Q: What does rev-vdW-DF2 give for MoReTe4 in P-6m2?
A: The a is 3.587 Å, the c is 13.72 Å, the mass per unit volume is 8.606 g/cm³, the average distance from each atom to its closest neighbor is 2.719 Å, the min. Te–1NN distance is 2.696 Å and the d_max from Te to its first coordination shell is 2.742 Å.

Q: What does PBE+U give for K2LiGdCl6 in Fm-3m?
A: The a is 10.44 Å.

Q: What does DFT (PBEsol) give for orthorhombic InAuO in Cmme?
A: The a is 6.197 Å, the b-axis length is 8.470 Å, the c is 4.510 Å, the mass per unit volume is 9.198 g/cm³ and the average distance from each atom to its closest neighbor is 2.118 Å.

Q: What does DFT (PBEsol) give for rhombohedral LaBiTi2O6 in R32 (under 7.5 GPa pressure)?
A: The a is 5.594 Å, the c is 12.80 Å, the mass per unit volume is 7.747 g/cm³ and the average distance from each atom to its closest neighbor is 2.057 Å.

Q: What does DFT (PBEsol) give for monoclinic HfZr2TiO8 in Pm ((001) in-plane biaxial strain of +1.2%)?
A: The a is 5.398 Å, the b-axis length is 3.449 Å, the c is 7.517 Å, the mass per unit volume is 6.588 g/cm³, the average distance from each atom to its closest neighbor is 2.020 Å and the min. Zr–1NN distance is 2.063 Å.

Q: What does DFT (PBEsol) give for HfSi2N4 in P21/m?
A: The a is 7.837 Å, the b-axis length is 3.051 Å, the c is 7.897 Å, the mass per unit volume is 5.642 g/cm³, the average distance from each atom to its closest neighbor is 1.780 Å and the conventional unit cell angle β is 115.0 degrees.

Task: estimate the DFT (PBEsol) result for Ag2InSn in P4/mmm (+2% biaxial strain in the (001) plane).
Answer: a 4.470 Å, c 4.139 Å, mass per unit volume 9.021 g/cm³, average distance from each atom to its closest neighbor 3.046 Å, min. Ag–1NN distance 3.046 Å and d_max from Ag to its first coordination shell 3.161 Å

Q: What does DFT (PBE) give for monoclinic HfTa2C3 in C2/m (uniaxial [010] strain of +3%)?
A: The a is 5.509 Å, the b-axis length is 9.887 Å, the c is 5.521 Å, the mass per unit volume is 13.53 g/cm³, the average distance from each atom to its closest neighbor is 2.246 Å and the min. Hf–1NN distance is 2.278 Å.

Task: estimate the PBE+U result for orthorhombic K2Co2Zn4O7 in Pnnm.
Answer: a 10.96 Å, b-axis length 11.09 Å and c 3.371 Å

Task: estimate the PBE+D3(BJ) result for tetragonal AgBiO2 in P4mm.
Answer: a 4.067 Å, c 3.674 Å, mass per unit volume 9.533 g/cm³ and average distance from each atom to its closest neighbor 2.287 Å

Q: What does DFT (PBE) give for tetragonal VMoS5 in I4mm (under 8 GPa pressure)?
A: The a is 6.259 Å, the c is 9.184 Å, the mass per unit volume is 2.835 g/cm³, the average distance from each atom to its closest neighbor is 2.133 Å, the min. S–1NN distance is 2.038 Å and the d_max from S to its first coordination shell is 2.260 Å.

Q: What does r2SCAN meta-GGA give for W3C in Pnma (-2.4% biaxial strain in the (010) plane)?
A: The a is 5.420 Å, the b-axis length is 7.750 Å, the c is 4.860 Å, the mass per unit volume is 18.34 g/cm³, the average distance from each atom to its closest neighbor is 2.152 Å and the min. W–1NN distance is 2.140 Å.

Q: What does DFT (PBE) give for Na2ZnS2 in Ibam?
A: The a is 6.466 Å, the b-axis length is 11.18 Å, the c is 5.972 Å, the mass per unit volume is 2.701 g/cm³ and the average distance from each atom to its closest neighbor is 2.544 Å.

Task: estimate the r2SCAN meta-GGA result for monoclinic Th2As2SeS in P2_1/m (under 3 GPa pressure).
Answer: a 8.104 Å, b-axis length 4.048 Å, c 8.347 Å, mass per unit volume 8.794 g/cm³, average distance from each atom to its closest neighbor 2.914 Å and average As-site bond length (8 nearest neighbors) 2.955 Å

Q: What does PBE+D3(BJ) give for rhombohedral LuAuH2F2 in R3m?
A: The a is 3.449 Å, the c is 25.50 Å and the mass per unit volume is 7.812 g/cm³.

Task: estimate the DFT (PBEsol) result for hexagonal MoRu2Co in P-6m2.
Answer: a 2.691 Å, c 8.404 Å, mass per unit volume 11.25 g/cm³ and average distance from each atom to its closest neighbor 2.572 Å

Q: What does DFT (PBE) give for trigonal La2YTi3O9 in P-3m1 (under 2 GPa pressure)?
A: The a is 5.548 Å, the c is 6.774 Å, the mass per unit volume is 6.018 g/cm³, the average distance from each atom to its closest neighbor is 2.111 Å, the min. Ti–1NN distance is 1.957 Å and the d_max from Ti to its first coordination shell is 1.962 Å.

Task: estimate the r2SCAN meta-GGA result for monoclinic ZrTaNb4N6 in C2/m ((100) in-plane biaxial strain of -1%).
Answer: a 16.44 Å, b-axis length 3.100 Å, c 5.381 Å, mass per unit volume 9.264 g/cm³, average distance from each atom to its closest neighbor 2.190 Å and min. Zr–1NN distance 2.168 Å

Task: estimate the DFT (PBEsol) result for rhombohedral ScBi2GaO6 in R3 (uniaxial [0001] strain of -0.5%).
Answer: a 5.620 Å, c 13.95 Å, mass per unit volume 8.207 g/cm³, average distance from each atom to its closest neighbor 2.060 Å, min. Bi–1NN distance 2.314 Å and d_max from Bi to its first coordination shell 2.482 Å

Q: What does DFT (PBE) give for cubic AuCo4GaS8 in F-43m (under 8 GPa pressure)?
A: The a is 9.492 Å, the mass per unit volume is 5.894 g/cm³, the average distance from each atom to its closest neighbor is 2.230 Å, the min. Au–1NN distance is 2.357 Å, the d_max from Au to its first coordination shell is 2.357 Å and the relative change in volume ΔV/V0 is -6.113 %.

Task: estimate the DFT (PBE) result for δ-WC (under 8 GPa pressure).
Answer: a 2.901 Å, c 2.832 Å, mass per unit volume 15.75 g/cm³, average distance from each atom to its closest neighbor 2.193 Å, min. C–1NN distance 2.193 Å and d_max from C to its first coordination shell 2.193 Å
As measured, WC (hexagonal, P-6m2) at ambient pressure has a = 2.9, c = 2.8 Å. As measured, WC (simple hexagonal, P-6m2) at ambient pressure has a density of 15.7 g/cm³.

Task: estimate the DFT (PBEsol) result for SnGe in I212121 (-2.4% biaxial strain in the (001) plane).
Answer: a 5.959 Å, b-axis length 5.963 Å, c 12.48 Å, mass per unit volume 5.732 g/cm³, average distance from each atom to its closest neighbor 2.555 Å and min. Sn–1NN distance 2.611 Å

Task: estimate the DFT (PBEsol) result for Nb5Al2C3 in R-3m (+2.25% biaxial strain in the (0001) plane).
Answer: a 3.163 Å, c 48.48 Å, mass per unit volume 6.578 g/cm³, average distance from each atom to its closest neighbor 2.320 Å, min. C–1NN distance 2.174 Å and d_max from C to its first coordination shell 2.244 Å

Task: estimate the DFT (PBEsol) result for HgZn4S3Se2 in Cm.
Answer: a 6.782 Å, b-axis length 3.915 Å, c 16.43 Å, mass per unit volume 5.506 g/cm³, average distance from each atom to its closest neighbor 2.371 Å and conventional unit cell angle β 97.93 degrees

Task: estimate the DFT (PBE) result for a sheet of TaMoSe4.
Answer: a 3.405 Å, b-axis length 5.907 Å, average distance from each atom to its closest neighbor 2.568 Å, distance between the outermost atomic planes 3.351 Å, min. Se–1NN distance 2.563 Å and d_max from Se to its first coordination shell 2.599 Å

Task: estimate the DFT (PBEsol) result for orthorhombic YCoNi4 in Cmmm.
Answer: a 4.866 Å, b-axis length 8.253 Å, c 3.901 Å, mass per unit volume 8.111 g/cm³ and average distance from each atom to its closest neighbor 2.446 Å

Task: estimate the DFT (PBE) result for PdTeSe in C2/m (-1.5% uniaxial strain along [010]).
Answer: a 12.09 Å, b-axis length 3.894 Å, c 6.902 Å, mass per unit volume 7.640 g/cm³, average distance from each atom to its closest neighbor 2.609 Å and min. Pd–1NN distance 2.568 Å

Task: estimate the DFT (PBE) result for hexagonal FeSe ((0001) in-plane biaxial strain of -0.75%).
Answer: a 3.798 Å, c 5.044 Å, mass per unit volume 7.104 g/cm³, average distance from each atom to its closest neighbor 2.526 Å, min. Fe–1NN distance 2.522 Å and d_max from Fe to its first coordination shell 2.530 Å
In the lab, unstrained FeSe (NiAs type, P63/mmc) shows a = 3.61, c = 5.87 Å (composition may deviate from nominal). In the lab, unstrained FeSe (hexagonal, P63/mmc) shows a density of 6.7 g/cm³ (298 K).

Task: estimate the DFT (PBE) result for orthorhombic HfTi4N5 in Immm (under 4 GPa pressure).
Answer: a 3.038 Å, b-axis length 4.301 Å, c 15.20 Å, mass per unit volume 7.356 g/cm³, average distance from each atom to its closest neighbor 2.122 Å and min. Hf–1NN distance 2.151 Å

Task: estimate the DFT (PBEsol) result for rhombohedral Ti3V2CN4 in R3m.
Answer: a 2.945 Å, c 36.05 Å, mass per unit volume 5.769 g/cm³, average distance from each atom to its closest neighbor 2.070 Å, min. Ti–1NN distance 2.074 Å and d_max from Ti to its first coordination shell 2.112 Å

Q: What does DFT-LDA give for tetragonal Zr2Ni in I4/mcm ((001) in-plane biaxial strain of -1.2%)?
A: The a is 6.291 Å, the c is 5.159 Å, the mass per unit volume is 7.844 g/cm³, the average distance from each atom to its closest neighbor is 2.650 Å, the min. Zr–1NN distance is 2.685 Å and the d_max from Zr to its first coordination shell is 3.330 Å.
As measured, unstrained Zr2Ni (I4/mcm) has a density of 7.234 g/cm³ (single crystal, 293 K). As measured, unstrained Zr2Ni (tetragonal, I4/mcm) has a = 6.425, c = 5.299 Å (X-ray diffraction).

Task: estimate the DFT (PBEsol) result for orthorhombic NbW4 in Fmmm (uniaxial [010] strain of -2%).
Answer: a 3.184 Å, b-axis length 4.396 Å, c 22.70 Å, mass per unit volume 17.32 g/cm³, average distance from each atom to its closest neighbor 2.714 Å and min. Nb–1NN distance 2.714 Å